Computed values

LDA gives a (110)-oriented surface of GaNi₂Sc₃ (P4/mmm) (thickness t = 11.2 Å) a WF of 3.80 eV. GGA-PBEsol predicts that Co₆TaZrSc₄ (I4/mmm) has a N(E) within ~0.4 eV of E_F of 0.740 states/eV per atom, a spin polarization near the Fermi level of 10.19 %, a modulus of rigidity (Hill average) of 58.87 GPa, a Hill Young's modulus E_H of 154.4 GPa, a maximum site-projected spin moment of 0.604 μ_B and a ΔE_mix vs. P4/mmm Sc₂ZrCo₃ and P4/mmm Sc₂TaCo₃ of 4.571 meV atom⁻¹. SCAN+rVV10 predicts that Pb2CdS3 (Imm2) has a m_e* of 0.24 m₀. BEEF-vdW predicts that a (001)-oriented surface of FeV₁₁ (Immm) (thickness t = 18.6 Å) has a WF of 4.89 eV. HSE gives In substituting for Sn (site 5 of 5) in Sn5Ge3Si4 (Pm) (1 in 10) a N(E) within ~0.4 eV of E_F of 0.092 states/eV per atom. PET-OMat-S+D3(BJ) (machine-learned potential) gives Ca substituting for Hg in stannite Cu2HgGeS4 (I-42m) (1 in 4) a substitution energy of -3.46 eV. r²SCAN gives LaIrAs2 (R-3m) (remark: doubtful: the gap is so narrow that the bands may be crossed or inverted) a computed band gap of 0.09 eV. HISS+SOC predicts that the (11-20) surface of SrAu2AgZn2 (P-3m1) (8.9 Å film) (remark: doubtful: it includes the strain energy of another functional's geometry) has a specific surface energy of 0.89 J m-2. HSE12s predicts that Ta2V3W (R-3m) has a computed band gap of 0.00 eV. GGA-PBEsol gives a nanosheet of BiSbTe₂Se a harmonic mean of the directional hole effective masses of 0.370 m₀ and a mixing energy relative to isostructural BiSbTe₃ and BiSbSe₃ sheets of 14.91 meV atom⁻¹. r2SCAN0 predicts that Ir incorporated on the vanadium sublattice in scheelite-type yttrium vanadate (12.5% Ir doping) has a computed largest E_g near the Fermi energy of 3.724 eV and a computed HOMO-LUMO energy gap ΔE_HL of 3.724 eV. In the lab, undoped YVO4 (I41/amd) shows a band gap of 3.7 eV (host lattice of activated phosphor). v2-sregTM predicts that a (10-10)-oriented surface of Mo₃V₃Sb₂ (R32) (thickness t = 10.1 Å) has a N(E) within ~0.2 eV of E_F of 0.843 states/eV per atom.